Calculated properties

HSE06 run on ThHf2O6 (P-31m), neutral V_O center, 27-atom cell finished: theoretical widest gap in the density of states around EF = 3.512 eV, theoretical ε(lowest unoccupied) − ε(highest occupied) = 2.042 eV
PBE run on FeTeS (P21/c) finished: formation enthalpy = -0.08 eV per atom
PBE run on rocksalt InP, Sn_In center, 1 in 16 (remark: doubtful) finished: mean density of states in a window of roughly ±0.4 eV centred on EF = 0.483 states/eV per atom
HSE06@PBE run on (010) AlNbO4 surface (Cmmm), 6.5 Å film finished: ionization potential (IP) = 8.29 eV
PBE run on (110) TaWO4 surface (I41md), 9.8 Å film (remark: doubtful: it includes the strain energy of another functional's geometry) finished: γ_surf = 1.21 J/m2
PET-MAD-S 1.6 (machine-learned potential) run on Sc4AlInN6 (Cm) finished: maximum zone-centre vibrational frequency of the computational cell = 635.6 cm^-1, formation energy referenced to the C2/m phases of Sc2InN3 and Sc2AlN3 = 0.407 meV atom⁻¹
PBE run on (010) ordered Hf0.5Zr0.5N surface (C2/m), 6.4 Å film finished: mean density of states in a window of roughly ±0.2 eV centred on EF = 0.430 states/eV per atom
r²SCAN+rVV10 run on NiSb2 (Pnnm), (001) surface, 9.7 Å film (remark: doubtful: it includes the strain energy of another functional's geometry) finished: γ_surf = 1.11 J/m2
PBEsol run on (110) rocksalt TiN surface, 6.0 Å film finished: average nearest-neighbor distance ⟨dNN⟩ = 2.006 Å, distance between the top and bottom atomic planes of the slab = 4.413 Å, shortest interatomic distance = 1.970 Å
LDA run on zinc-blende CdSe (F-43m), (110) surface, 10.9 Å film finished: γ_surf = 0.50 J/m2
PET-MAD-S 1.6 (machine-learned potential) run on (001) bcc In surface, 7.6 Å film finished: γ_surf = 0.43 J/m2 [measured: In (I4/mmm): mean surface energy 0.63 J/m² (generally measured just below melting point)]
revPBE run on (100) CoPtGe2 surface (Pmn21), 3.6 Å film (remark: doubtful: it includes the strain energy of another functional's geometry) finished: γ_surf = 0.93 J/m2
r2SCAN run on PtPdGeSi (Pmc21), neutral V_Pt center, 32-atom cell finished: mean density of states in a window of roughly ±0.4 eV centred on EF = 0.256 states/eV per atom
r2SCAN run on HfTaN2 (Amm2), neutral N vacancy (site 2 of 2), 36-atom cell finished: mean density of states in a window of roughly ±0.4 eV centred on EF = 0.320 states/eV per atom
rev-vdW-DF2 run on ordered W0.5Mo0.5S0.5Te1.5 (P3m1), Bi_Te center (site 1 of 3), 1 in 12 finished: substitution energy = 1.28 eV
revPBE run on Sc2O2Se (I4/mmm), neutral V_Sc center, 45-atom cell (remark: doubtful) finished: net spin magnetisation per cell = 0.164 Bohr magnetons, maximum site-projected spin moment = 0.028 Bohr magnetons
r2SCAN run on ordered Sn0.5Si0.25Ge0.25O2 (Immm) finished: hole conductivity effective mass (directional harmonic mean) = 1.429 m0
PBE+D3(BJ) run on MoSeTe (P-3m1), ultrathin sheet, 3 layers (remark: doubtful) finished: electron affinity (EA) = 4.39 eV
Stillinger-Weber (force field) run on ordered ZnS0.75Se0.25 (Cm) finished: V/N = 20.7 Å3/atom
rev-vdW-DF2 run on ordered Hf0.25Zr0.75Se2 (P-3m1), ultrathin sheet, 3 layers finished: ionization potential (IP) = 5.70 eV
PBEsol run on (101) NaInTe2 surface (I4/mcm), 10.8 Å film finished: ionization potential (IP) = 4.94 eV
PBEsol run on NaGaF4 (Cmcm) finished: electron band mass = 0.54 m0
PET-OMat-S (machine-learned potential) run on TiTaSi2 (R-3m), neutral H interstitial, 28-atom cell, from the pure elements finished: formation energy E_f = 0.89 eV
PBE run on BaAl2TiO6 (R-3) (remark: doubtful) finished: c-axis length = 18.99 Å